First-principles data

| Formula | Symmetry | System | Method | N_unpaired (excluding 4f, q = +1) | N_unpaired (excluding 4f, q = 0) |
|---|---|---|---|---|---|
| SrBiO2Br | Cmcm | Tm on Bi's site | r²SCAN with HSE06 band edges | 1 | 0.00 |